DFT results

Task: estimate the a mean-field microkinetic model on r2SCAN+rVV10//rev-vdW-DF2 (worse than guessing on published processes) result for thermal ALD of TiSi2 on Si-terminated C54-TiSi2(111) from TiF4, then SiHCl3, then H2 (doses: 10 Pa for 2 s then 100 Pa for 10 s then 100 Pa for 10 s, with 5 s purges) (remark: this model missed its lab check; some by-products' volatility is assumed; saturation is unsure, as dense layers rebuild the surface; no growth of TiSi2; that may be false, as this functional puts deposition too far uphill).
Answer: net Si atom uptake per ALD cycle at 300 °C -0.27 atoms/nm² and net Ti atom uptake per ALD cycle at 300 °C -0.14 atoms/nm²

Q: What does a mean-field microkinetic model on rev-vdW-DF2 (worse than guessing on published processes) give for thermal ALD of WSi2 on Si-terminated tetragonal WSi2(112) from WBr5, then SiH2I2 (doses: 10 Pa for 2 s then 100 Pa for 10 s, with 5 s purges) (remark: this model missed its lab check; growth from the precursor alone may be false; some by-products' volatility is assumed; saturation is unsure, as dense layers rebuild the surface; no growth of WSi2; that may be false, as this functional puts deposition too far uphill)?
A: The net Si atom uptake per ALD cycle at 100 °C is 0.00 atoms/nm² and the net W atom uptake per ALD cycle at 100 °C is 0.00 atoms/nm².

Q: What does a mean-field microkinetic model on rev-vdW-DF2 (worse than guessing on published processes) give for thermal ALD of TaSi2 on Si-terminated TaSi2(10-12) from Ta(CH3O)5, then SiH4 (doses: 10 Pa for 2 s then 100 Pa for 10 s, with 5 s purges) (remark: this model missed its lab check; growth from the precursor alone may be false; the model has no sink for the precursor's carbon, so any that stays limits growth; saturation is unsure, as dense layers rebuild the surface; no growth of TaSi2, with solid SiC favoured; that may be false, as this functional puts deposition too far uphill)?
A: The net Si atom uptake per ALD cycle at 400 °C is 0.17 atoms/nm² and the net Ta atom uptake per ALD cycle at 400 °C is 0.086 atoms/nm².